First-principles data

Formula; Symmetry; Case; Method; Result
In7P6As; P1; -; r2SCAN meta-GGA; "lattice constant a 5.936 Å; lattice constant b 7.268 Å; lattice constant c 9.382 Å"
Ga4Al3P3As4; Cm; beryllium dopant on an aluminum site (Be_Al) (next to 2 As and 2 P), sublattice concentration 1/6; r2SCAN meta-GGA; "lattice constant a 28.05 Å; lattice constant b 3.910 Å; lattice constant c 5.545 Å; mean distance from the doped site to its 4 nearest neighbours 2.253 Å; change in volume per atom -1.984 %"